Task: estimate the r2SCAN, from the optical spectrum result for Hf5BN4 (I4/m).
Answer: Drude plasma frequency 6.19 eV

Q: What does r2SCAN give for a (010)-oriented BaLaTi2O5N surface (P1)?
A: The E_surf is 1.26 J/m².